DFT results

## Sr5CaAg4Zn2 [No. 12]
mBEEF results
DOS near EF (about ±0.4 eV): 0.754 states/eV per atom